Simulation summary

BiMg6Sn3 (Cmc21), Sn-119 Moessbauer spectrometry; r²SCAN; site-averaged isomer shift δ_IS (CaSnO3 or SnO2 reference) 2.01 mm/s
B2Co5Zr3 (P4/mbm); r²SCAN; magnetization 0.25 T; electron spin polarisation at ε_F 60 %
CrO6ScTe (P-31c); r2SCAN + spin-orbit coupling; m_L(Cr) with spins along the c direction -0.025 μB; orbital moment μ_L of Cr for spins parallel to the a axis -0.024 μB
BH2MnO6P (P3221); r2SCAN+U; 3d-projected electron count per Mn site in the occupied bands 5.2; VBM-referenced center of mass of the occupied Mn 3d partial DOS -1.83 eV; 1s-projected electron count per H site in the occupied bands 0.3; VBM-referenced center of mass of the occupied H 1s partial DOS -7.57 eV; 2p-projected electron count per B site in the occupied bands 1.1; VBM-referenced center of mass of the occupied B 2p partial DOS -7.26 eV
NaTbSi2O6 (P-1); r²SCAN; nearest-neighbour Si–O distance 1.59 angstrom; nearest-neighbour Tb–O distance 2.22 angstrom; nearest-neighbour Na–O distance 2.28 angstrom
CrF6MnRb (P312); r2SCAN+U; magnetization 0.61 T
MoO6V2 (P42/mnm); r2SCAN+U; average interband ε₂ between 800 and 2500 nm 4.9
KO13Ta5 (Pbcm); r²SCAN; mean atoms-in-molecules (AIM) charge on K 0.90 e; mean atoms-in-molecules (AIM) charge on Ta 3.05 e; mean atoms-in-molecules (AIM) charge on O -1.24 e